Calculated properties

r2SCAN+rVV10 run on MnSbS2Cl (space group Pnma), (010) surface, 5.7 Å film (remark: not the ground state; doubtful: it includes the strain energy of another functional's geometry) finished: surface energy = 0.73 J/m²
DFT (PBEsol) run on BaCa3Ge2 (010) (space group Pmc21, No. 26), 9.0 Å slab finished: surface energy = 0.69 J/m²
HSE06 hybrid DFT run on Ga2Ge2O7 (space group C2/m), (010) surface, 12.8 Å film finished: surface energy = 0.82 J/m²
r2SCAN meta-GGA run on Mg2Au2Ag (100) (space group P4/mbm, No. 127), 11.2 Å slab finished: surface energy = 1.15 J/m²
r2SCAN+SOC run on TaWCN (space group P-6m2), (11-20) surface, 4.4 Å film (remark: doubtful: it includes the strain energy of another functional's geometry) finished: surface energy = 3.42 J/m²
HSE06 hybrid DFT run on SrPdIn4 (100) (space group P21/m, No. 11), 8.8 Å slab (remark: doubtful: it includes the strain energy of another functional's geometry) finished: surface energy = 0.80 J/m²
HSEsol run on ScNiCu (100) (space group Cmcm, No. 63), 7.9 Å slab (remark: doubtful: it includes the strain energy of another functional's geometry) finished: surface energy = 1.75 J/m²
HSE06 hybrid DFT run on Ag2TeI4 (100) (space group I4/m, No. 87), 12.0 Å slab finished: surface energy = 0.16 J/m²
HSE06 hybrid DFT run on NaCl-type gallium telluride (110), 4.1 Å slab (remark: doubtful: it includes the strain energy of another functional's geometry) finished: surface energy = 0.20 J/m²
optB88-vdW run on dihafnium nitride (001) (space group Pnnm, No. 58), 6.4 Å slab (remark: doubtful: it includes the strain energy of another functional's geometry) finished: surface energy = 2.54 J/m²
PET-OMAD-S (machine-learned potential) run on Nb6WPt (space group I4/mmm), (100) surface, 6.9 Å film finished: surface energy = 2.31 J/m²
MACE-MPA-0 (machine-learned potential) run on beta-plutonium sesquioxide (0001), 11.7 Å slab finished: surface energy = 0.77 J/m²
HSE06 hybrid DFT run on La2CuSi (11-20) (space group R3m, No. 160), 4.2 Å slab (remark: doubtful: it includes the strain energy of another functional's geometry) finished: surface energy = 0.92 J/m²
optPBE-vdW run on Ag2In5Sn (010) (space group Cm, No. 8), 4.8 Å slab (remark: doubtful: it includes the strain energy of another functional's geometry) finished: surface energy = 0.46 J/m²
r2SCAN meta-GGA run on Ru2CoCu (space group P-6m2), (11-20) surface, 3.9 Å film finished: surface energy = 2.46 J/m²
HSE12s run on Au5Zn2Al2 (001) (space group C2/m, No. 12), 5.2 Å slab (remark: doubtful: it includes the strain energy of another functional's geometry) finished: surface energy = 0.62 J/m²